DFT results

Q: What does harmonic transition-state theory on r2SCAN+rVV10//rev-vdW-DF2 give for the reaction SiH3Cl* → SiH3* + Cl* on Si-terminated NbSi2(10-12) precovered with 7.8 CH3O per nm² (1.53 nm² cell) (remark: the same calculation in rev-vdW-DF2 missed its lab check on clean surfaces' barriers; the surface itself rearranges; an adsorbed state may be short-lived; it may split as it lands; the saddle has no imaginary mode on a rigid slab; the layer rearranges into a higher form than its reference, and a lower one may exist; the barrier may be too low, as DFT didn't follow the whole path)?
A: The log10 of the forward rate constant in s⁻¹ at 200 °C is -9.8, the log10 of the forward rate constant in s⁻¹ at 300 °C is -6.4 and the log10 of the forward rate constant in s⁻¹ at 400 °C is -4.0.

Q: What does harmonic transition-state theory on optB88-vdW//rev-vdW-DF2 give for the reaction IrCp(CO)2* → Ir(cyclo[CCHCHCHCH])(CO)2* + H* on Ir(211) precovered with 1.6 (Cp) per nm² (simulation cell of 1.82 nm² in the surface plane) (remark: the same calculation in rev-vdW-DF2 missed its lab check on clean surfaces' barriers; may be too fast, as any rise to the separated fragments isn't counted)?
A: The log10 of the forward rate constant in s⁻¹ at 200 °C is 7.5, the log10 of the forward rate constant in s⁻¹ at 300 °C is 8.5, the log10 of the forward rate constant in s⁻¹ at 400 °C is 9.2 and the log10 of the reactive sticking probability at 300 °C, assuming no blocking by the layer is 0.0.

Task: estimate the harmonic transition-state theory on RPBE//rev-vdW-DF2 result for the reaction Ti(CH3CH(CH2)CH3)CpCl2* → Ti(CH3C(CH2)CH3)CpCl2* + H* on Al-terminated γ-TiAl(110) (remark: may include the slab's own magnetism; the barrier may be far too high, as the path may not begin at the reactant's lowest pose; further bonds break past the saddle).
Answer: log10 of the forward rate constant in s⁻¹ at 200 °C 6.8, log10 of the forward rate constant in s⁻¹ at 300 °C 7.9, log10 of the forward rate constant in s⁻¹ at 400 °C 8.7 and log10 of the reverse rate constant in s⁻¹ at 300 °C, per site at unit coverages 6.6

Task: estimate the harmonic transition-state theory on optB88-vdW//rev-vdW-DF2 result for RuH(PF₃)₃* → Ru(PF₃)₃* + H* on Al/Ru-terminated RuAl(110) (remark: the same calculation in rev-vdW-DF2 missed its lab check on barriers; the saddle has no imaginary mode on a rigid slab).
Answer: log10 of the forward rate constant in s⁻¹ at 200 °C 12.7, log10 of the forward rate constant in s⁻¹ at 300 °C 12.7, log10 of the forward rate constant in s⁻¹ at 400 °C 12.7 and log10 of the reverse rate constant in s⁻¹ at 300 °C, per site at unit coverages 11.2